[DFT (r2SCAN)] Al5Ni2Ca [Immm, no. 71]: ratio of absorption cross-section to particle volume for a small sphere suspended in water at wavelengths of 400 to 700 nm = 14 μm²/μm³, ratio of absorption cross-section to particle volume for a small sphere suspended in water at wavelengths of 700 to 1350 nm = 6.1 μm²/μm³
[DFT (r2SCAN)] AgSb2As [P4mm, no. 99]: Ag 4d projected DOS at the Fermi level (states/eV per Ag atom) = 0.080, Sb 5s projected DOS at the Fermi level (states/eV per Sb atom) = 0.025, Sb 5p projected DOS at the Fermi level (states/eV per Sb atom) = 0.50, As 4s projected DOS at the Fermi level (states/eV per As atom) = 0.013, As 4p projected DOS at the Fermi level (states/eV per As atom) = 0.17
[DFT (r2SCAN)] CuLa2Ca [P4/mmm, no. 123]: width of the energy range where the principal components of Re ε differ in sign = 0.00 eV, average interband ε₂ between 800 and 2500 nm = 35
[DFT (r2SCAN)] TlSe-type InKS2: mean net atomic charge of K from Bader analysis = 0.83 e, mean net atomic charge of In from Bader analysis = 1.31 e, mean net atomic charge of S from Bader analysis = -1.07 e
[DFT (r2SCAN)] Al5NiCo4 [P4/mmm, no. 123]: ρ × λ (worst axis) = 17.7 ×10⁻¹⁶ Ω m²
[DFT (r2SCAN)] ZnAuPdZr [F-43m, no. 216]: Im ε_inter at ħω = 3 eV = 9.0, Im ε_inter at ħω = 5 eV = 11
[DFT (r2SCAN)] Ni2MgGe [Cmcm, no. 63]: ρ × λ (worst axis) = 25.4 ×10⁻¹⁶ Ω m²
[DFT (r2SCAN)] Zn2LaGe2 [P4/nmm, no. 129]: density of states at the Fermi level = 0.25 per eV per atom